Calculated properties

We ran r2SCAN+rVV10//rev-vdW-DF2 on the reaction Ru(tmm)(CO)3(g) + 20/3 [Al(CH3)2Cl]2(g) + 4/3 H2(g) → RuAl2(s) + 14/3 AlH(CH3)2(g) + 20/3 Al(CH3)Cl2(g) + 2 C2H2(g) + 3 CO(g) + 32/3 CH3(g) (tmm: trimethylenemethane) (remark: this method missed its lab check, putting depositions too far uphill) and found that its E_elec(products) − E_elec(reactants) is 35.64 eV, its reaction Gibbs energy at 200 °C with all gaseous species at partial pressures of 1 bar is 19.83 eV, its reaction Gibbs energy at 300 °C with all gaseous species at partial pressures of 1 bar is 16.97 eV and its reaction Gibbs energy at 400 °C with all gaseous species at partial pressures of 1 bar is 14.13 eV.
When the separation of the isolated, weakly bound cluster anion SeCl(NH2)⁻ into Se(NH2) and Cl⁻ is calculated with ωB97M-V//ωB97X-D3(BJ) (remark: not checked against measurements), the energy change on dissociation at 0 K is 0.73 eV.
When the reaction O-H* + HfCp2Me2 → O-Hf(C5H5)Me2* + CpH (HfCp2Me2 = bis(cyclopentadienyl)dimethylhafnium) at a full inhibitor layer of butanethiol (bound by BuSH + OH* → C4H9S* + H2O; 3.3 per nm²) on amorphous HfO2 with 6.7 OH/nm² (1.19 nm² periodic slab, gas held at 10 Pa) is calculated with transition-state theory on ωB97M-V//r2SCAN+rVV10 (remark: not checked against measurements; a surface atom is drawn up, over an unknown barrier; an unconfirmed saddle; one patch of a glass that a learned potential made; the separated products may be too high; with estimated vibrations), the log10 of the net turnover frequency in s⁻¹ at 150 °C, neglecting competing reactions is -30.7, the log10 of the net turnover frequency in s⁻¹ at 250 °C, neglecting competing reactions is -25.3 and the log10 of the net turnover frequency in s⁻¹ at 350 °C, neglecting competing reactions is -21.7.
We ran r2SCAN on cubic NiAl (space group Pm-3m) (uniaxial tension along [111] superimposed on a constant hydrostatic tensile stress of 2 GPa, other stress components relaxed, stress and strain relative to the hydrostatic state) and found that its smallest Christoffel matrix eigenvalue ρv² over all directions at 10% tensile strain is 20.6 GPa.